Computed values

When Ge7C (space group P3m1, No. 156) is calculated with GFN1-xTB (tight binding) (remark: without LO-TO splitting), the highest zone-center phonon is 511 cm-1.

We ran PET-OMAD-S (machine-learned potential) on SrSiP (space group R3) (remark: without LO-TO splitting) and found that its highest zone-center phonon is 401 cm-1.